Simulation summary

PtS₂ monolayer on a polar CuGaP₂Se₆ monolayer, √3×√3 on 1×1 cells, rotated by 30°, the polar layer strained to fit / r2SCAN+rVV10 (remark: not checked against measurements) / biaxial strain of the CuGaP2Se6 layer: -3.29 % / biaxial strain of the PtS2 layer: 0.00 %